crystal	symmetry	system	theory	remark	result
Al₈Fe₄Ca	C2/m, No. 12	neutral B at an interstitial site (Bᵢ), supercell of 26 atoms	optB88-vdW	-	density of states within about 0.4 eV of the Fermi energy 0.560 states/eV per atom; spin polarization near the Fermi level -23.50 %; net μ_spin per cell 9.65 Bohr magnetons; highest spin magnetic moment among all atomic sites 1.337 Bohr magnetons
NiAl2O4	Fd-3m	Mo substituting for Ni, 1 in 4	r²SCAN	doubtful: the cell isn't fully relaxed	density of states within about 0.4 eV of the Fermi energy 0.244 states/eV per atom; spin polarization near the Fermi level -37.62 %; net μ_spin per cell 7.388 Bohr magnetons; highest spin magnetic moment among all atomic sites 1.619 Bohr magnetons
FeNiSnO4	Imma	-	optPBE-vdW	doubtful: the average over energy may be far from the value at the Fermi level itself, and can even change the other way	density of states within about 0.4 eV of the Fermi energy 0.507 states/eV per atom
zirconium tritelluride (ZrTe₃)	P2₁/m, No. 11	-	rMS-RPBEl	-	density of states within about 0.4 eV of the Fermi energy 0.291 states/eV per atom
ZrHf₃N₂	C2/m, No. 12	O substituting for N (O_N) (next to 4 Hf and 2 Zr), sublattice concentration 1/12	r²SCAN	-	density of states within about 0.4 eV of the Fermi energy 0.606 states/eV per atom
GaCuZr	P-6m2, No. 187	neutral Zr vacancy (V_Zr) (site 1 of 2), supercell of 36 atoms	r²SCAN+D3(BJ)-ATM	-	density of states within about 0.4 eV of the Fermi energy 0.522 states/eV per atom
PdMoHf₄	P4/mmm, No. 123	-	r²SCAN	-	density of states within about 0.4 eV of the Fermi energy 1.138 states/eV per atom
Hf₃Te₂	I4/mmm, No. 139	In substituting for Hf (In_Hf) (10-fold site), sublattice concentration 1/15	MS0	-	density of states within about 0.4 eV of the Fermi energy 0.526 states/eV per atom
Mo₃TaSe₆Te₂	P-6m2, No. 187	-	rMS-RPBEl	-	density of states within about 0.4 eV of the Fermi energy 0.261 states/eV per atom
hafnium digermanide (HfGe₂)	C2/c, No. 15	Ga substituting for Ge (Ga_Ge) (6-fold site), sublattice concentration 1/20	GAM	-	density of states within about 0.4 eV of the Fermi energy 0.284 states/eV per atom
MoHf₂C₂N	Imm2, No. 44	-	optB88-vdW	-	density of states within about 0.4 eV of the Fermi energy 0.359 states/eV per atom
InMgCa₂O	P4/mmm, No. 123	-	mBEEF	-	density of states within about 0.4 eV of the Fermi energy 0.305 states/eV per atom